{"compound": "MnFeF6", "space_group": "P21/c", "method": "r2SCAN+U", "transport spin polarization for the optimal current direction [%]": 0.00, "maximum altermagnetic spin splitting [eV]": 0.00, "average altermagnetic spin splitting [eV]": 0.000, "energy gain of the most stable altermagnetic configuration over the lowest non-altermagnetic one [meV per magnetic atom]": -13.9}
{"compound": "Nb6WBi", "space_group": "P4/nmm", "method": "r²SCAN", "shear modulus [GPa]": 27, "Young's modulus E [GPa]": 75}
{"compound": "Ag4PtSe3", "space_group": "P21/c", "method": "r2SCAN+rVV10", "formation enthalpy [eV/atom]": -0.16}
{"compound": "rock salt lead selenide", "method": "r2SCAN+rVV10", "density ρ [g/cm³]": 8.21, "E_hull (compound itself excluded from the hull) [meV/atom]": -358, "cohesion energy [eV/atom]": 3.57, "experimental value": "density 8.1 g/cm³ (clausthalite, 288 K), cohesive energy 523 kJ/mol (heats of formation)"}
{"compound": "Tl2Hg2Cd4Te7", "space_group": "Cm", "method": "an optimally tuned hybrid with spin-orbit coupling", "calculated bandgap energy [eV]": 1.18}
{"compound": "ordered In0.5Al0.5Se", "space_group": "C2/c", "method": "r2SCAN+rVV10", "formation enthalpy [eV/atom]": -0.79}
{"compound": "ZrCrSi", "space_group": "P-62m", "method": "r²SCAN", "highest magnetic moment on any atom [μ_B]": 2.30, "net magnetization [T]": 0.45, "absolute spin polarisation at the Fermi level [%]": 15, "energy by which FM order is favored over the best competing order [meV per magnetic atom]": 53}
{"compound": "ZrFeSn2", "space_group": "Pmma", "method": "r²SCAN", "mean atomic volume [Å^3/atom]": 20.3}
{"compound": "LiMn5Te6", "space_group": "P-31m", "method": "r²SCAN", "formation enthalpy [eV/atom]": -0.61}
{"compound": "BaYAuTe2Se", "space_group": "Cmcm", "method": "HSE06", "calculated smallest direct gap [eV]": 1.67, "bandgap calculated with spin–orbit coupling (SOC) [eV]": 1.18}
{"compound": "Th2SbON", "space_group": "I-4m2", "system": "(103) face", "method": "r2SCAN+rVV10", "remark": "may be polar", "surface energy [J/m^2]": 1.18}
{"compound": "MnPd4Ag", "space_group": "P4/mmm", "system": "(100) face", "method": "PBEsol", "surface energy [J/m^2]": 1.77}